Calculated properties

amorphous InGaZnO4 of low density (4.75 g/cm³), In atom (bonded to 5 O; 2.76 Å from the defect) at interstitial H (charge +1; as a hydroxyl; nearest metals In at 2.6 Å, In at 2.6 Å, Zn at 2.8 Å, In at 2.8 Å and Zn at 3.0 Å) by DFT (r2SCAN) (remark: such values missed their lab check, which had only other elements; a learned potential made the glass) -> ¹¹⁵In C_Q -143 MHz, electric field gradient asymmetry parameter 0.83